Computed values

According to DFT-r2SCAN, RhIr3GeSi3 (Pm, no. 6) (non-spin-polarized) has a shear modulus of elasticity of 87 GPa and an elastic modulus (E) of 229 GPa.

At the r2SCAN+U level, SrMoO3 (P2_1/m, no. 11) shows a formation energy of -2.6 eV/atom. When SrMoO3 (Pm-3m) is measured, the formation enthalpy is -306 kcal/mol (298 K).

According to r2SCAN+rVV10, Ca2BrCl3 (C2) has a formation energy of -2.6 eV/atom.

At the DFT-r2SCAN level, NaAsTeSe (Cc, no. 9) shows a net magnetic moment μ of 0.0 μB per atom.

According to DFT-r2SCAN, SrThF6 (C2/m, no. 12) has a density of 6.64 g/cm3, a ΔE vs. competing phases of -20 meV per atom and an atomisation energy per atom of 6.03 eV/atom.

According to DFT-r2SCAN, EuZrN2 (R-3m, no. 166) has a density of 8.10 g/cm3, a ΔE vs. competing phases of -146 meV per atom, an atomisation energy per atom of 6.09 eV/atom and an electronic density of states at the Fermi level N(EF) of 0.58 per eV per atom.

At the r2SCAN+rVV10 level, KFeSb (P4/nmm, no. 129) shows a formation energy of -0.2 eV/atom.

According to r2SCAN+U, Cs3NiO2(O2)2 (P-1) has a cell volume per atom of 27 Å3/atom.